Simulation summary

Formula & Symmetry & Case & Functional & Result \\
\hline
Mg₃WRh₄ intermetallic & I4/mmm & (100) surface, 10.9 Å slab & PBEsol & density of states within about 0.2 eV of the Fermi energy 0.480 states/eV per atom \\
MgZr2Sn & I4/mmm & - & MACE-MPA-0 (machine-learned potential) & formation enthalpy -0.32 eV atom⁻¹ \\
MnCo₄ intermetallic & I4/m & (100) surface, 8.2 Å slab & PBEsol & density of states within about 0.2 eV of the Fermi energy 1.524 states/eV per atom; degree of spin polarisation around EF -28.12 %; maximum local spin moment 3.192 μ_B \\
Gd₂Au₂Sn intermetallic & P4/mbm & (100) surface, 3.9 Å slab & HSE06 & E_vac − EF 3.65 eV \\